Computed values

HSE06+D3(BJ) run on Ta2NbVS8 (Pmm2) finished: total magnetic moment per atom = 0.2 Bohr magnetons per atom
r²SCAN run on tetragonal CaCoMnGe₂ (I-4m2), +0.5% biaxial strain in the (001) plane finished: total magnetic moment per atom = 1.0 Bohr magnetons per atom